First-principles data

LDA predicts that Sn3Te (space group P4/mmm) (remark: doubtful) has a mean magnitude of the group velocity on the Fermi surface of 8.055 10⁵ m/s.
HSE06 gives AuSnBi (space group F-43m) a mean magnitude of the group velocity on the Fermi surface of 7.935 10⁵ m/s.